DFT results

Calculations on 3.9 HF nm⁻² on initially bare Si(111) with the (2×2) adatom–rest-atom reconstruction (1.53 nm² surface cell) with r2SCAN+rVV10 (remark: a rebuilt layer, which a real surface needn't reach) yield a N_broken (back bonds, per cell) of 6.
Calculations on the (010) surface of β-Ga2O3, hydroxylated with 5.8 terminal and 5.8 bridging OH groups per nm², following adsorption of 2.9 HF per nm² (1.37 nm² surface cell) with r2SCAN+rVV10 (remark: the starting surface has a lower form) yield a N_broken (back bonds, per cell) of 0.
Calculations on fluorinated anatase TiO2(101), with 5.2 terminal F and 5.2 bridging F per nm², after adsorbing 1.7 HF per nm² (1.16 nm² surface cell) with r2SCAN+rVV10 (remark: a rebuilt layer, which a real surface needn't reach) yield a N_broken (back bonds, per cell) of 5.
With r2SCAN+rVV10, we obtain for initially clean MgO(100) with 11.4 adsorbed HBr molecules per nm² (1.41 nm² surface cell) (remark: a rebuilt layer, which a real surface needn't reach) a N_broken (back bonds, per cell) of 28.
With r2SCAN+rVV10, we obtain for the clean InP(110) surface after uptake of 12.2 Br atoms/nm² (1.47 nm² surface cell) (remark: a rebuilt layer, which a real surface needn't reach) a N_broken (back bonds, per cell) of 21.
With r2SCAN+rVV10, we obtain for a rearranged form of hydroxylated hexagonal La2O3(0001), with OH, after replacing 10.0 OH per nm² by Br (1.20 nm² cell) (remark: a rebuilt layer, which a real surface needn't reach) a N_broken (back bonds, per cell) of 5.
With r2SCAN+rVV10, we obtain for tetragonal SrTiO3(001) with a SrO top layer, originally bare, after O-to-F substitution of 2.5 O per nm² at 2 F per replaced O (1.21 nm² surface cell) a N_broken (back bonds, per cell) of 0.
With r2SCAN+rVV10, we obtain for a rearranged configuration of clean monoclinic ZrO2(001) after HF adsorption at 2.8 molecules/nm² (1.07 nm² surface cell) (remark: a rebuilt layer, which a real surface needn't reach) a N_broken (back bonds, per cell) of 1.
With r2SCAN+rVV10, we obtain for H-saturated Ge(110) (one H bonded to each top Ge atom) after 4.4 H per nm² has been adsorbed (1.36 nm² surface cell) (remark: a rebuilt layer, which a real surface needn't reach) a N_broken (back bonds, per cell) of 4.
Calculations on diamond(111), with one H on each top C atom, after adsorbing 1.1 HF per nm² (0.88 nm² surface cell) with r2SCAN+rVV10 (remark: a rebuilt layer, which a real surface needn't reach; this coverage is unstable against its neighbours, or a lower structure was missed) yield a N_broken (back bonds, per cell) of 1.
Calculations on GaN(10-10), with one OH on each top Ga and one H on each top N, after adsorbing 6.1 HF per nm² (0.99 nm² cell) with r2SCAN+rVV10 (remark: a rebuilt layer, which a real surface needn't reach) yield a N_broken (back bonds, per cell) of 4.
Calculations on rhodium (111) surface, bare before adsorption, with 5.4 × 10¹⁴ I atoms/cm² adsorbed (0.75 nm² surface cell) with r2SCAN+rVV10 (remark: r2SCAN+rVV10's magnetism here may be an artefact) yield a N_broken (back bonds, per cell) of 0.